Calculated properties

We ran MS1 on a (11-20)-oriented surface of HfAuAl (space group P-6m2) (8.8 Å slab) and found that its γ_surf is 1.85 J m⁻². When Nb3Mo5 (space group Im-3m) is calculated with r2SCAN, the DOS within ~0.4 eV of E_F is 0.548 states/eV per atom. When the point defect Y_{Pd} (next to 5 Pd and 5 Ti) in Ti3Pd5 (space group P4/mmm) (1 in every 20 substituted) is calculated with SevenNet-0 (machine-learned potential), the ΔE_sub is 0.36 eV. When SrCuZn (space group P-62m) is calculated with r2SCAN, the atomic volume is 22.3 Å³ per atom. When the point defect Sn_{Sb} in Na2ScSbSe4 (space group P2/m) (1 in every 4 substituted) is calculated with r2SCAN+D3(BJ) (remark: doubtful), the M_tot per cell is 0.334 μB and the max. atomic spin moment m_s is 0.066 μB. We ran r2SCAN on Nb2C (space group P-3m1) and found that its DOS within ~0.2 eV of E_F is 0.337 states/eV per atom and its average Fermi velocity is 3.083 10⁵ m/s. We ran SOGGA11 on the point defect Ge_{In} in ordered In0.25Ga0.25Al0.5Sb (space group P-42m) (1 in every 6 substituted) and found that its DOS within ~0.4 eV of E_F is 0.419 states/eV per atom. When V3CrPt4 (space group I4/mmm) is calculated with RPA@PBEsol (remark: doubtful: it includes the strain energy of another functional's geometry), the formation enthalpy is -0.51 eV per atom. When Zr14ReTe12 (space group I4/m) is calculated with r2SCAN+D3(BJ)-ATM+SOC, the DOS within ~0.4 eV of E_F is 0.574 states/eV per atom. We ran LDA on the point defect v_{Al}^{×} (4-fold site) in Ba2MgAl3Ge4 (space group P-4m2) (30-atom supercell) and found that its DOS within ~0.4 eV of E_F is 0.218 states/eV per atom. We ran PBEsol on the point defect Fe_{Ni}^{×} (site 2 of 3) in FeNi5B6 (space group Amm2) (36-atom supercell) and found that its DOS within ~0.4 eV of E_F is 0.406 states/eV per atom, its spin polarization near the Fermi level is -9.13 %, its M_tot per cell is 2.883 μB and its max. atomic spin moment m_s is 0.785 μB. We ran r2SCAN on the point defect Pb_{In} in CuAu-type copper indium disulfide (1 in every 8 substituted) and found that its ΔE_sub is 1.47 eV. When a (11-20)-oriented surface of ordered Ag3In0.5Al0.5 (space group R-3) (11.5 Å slab) is calculated with PBEsol, the DOS within ~0.2 eV of E_F is 0.271 states/eV per atom. We ran HSE06 on a (110)-oriented surface of CaYPt2 (space group Fm-3m) (4.9 Å slab) and found that its calculated bandgap energy is 0.00 eV. When the (100) surface of Ba2Cu3O5 (space group Cmmm) (4.0 Å film) is calculated with LDA (remark: doubtful: it includes the strain energy of another functional's geometry), the γ_surf is 1.11 J m⁻². We ran SOGGA on La3Ti4O12 (space group Amm2) and found that its DOS within ~0.4 eV of E_F is 0.243 states/eV per atom.